Computed values

Compound  Space group  Functional  Result
barium niobium fluoride (Ba₂NbF₈)  Cm  r²SCAN and HSE06  max. thickness-shear k² 1.5 %; thin-film piezo coefficient e31f (max.) 0.32 C m⁻²; maximum thin-film energy harvesting figure of merit 1.2 GPa
YGaTeO₆  P3̄1c  DFT-r2SCAN  average on-site force constant of Y 185 N/m; average on-site force constant of Ga 293 N/m; average on-site force constant of Te 782 N/m; average on-site force constant of O 238 N/m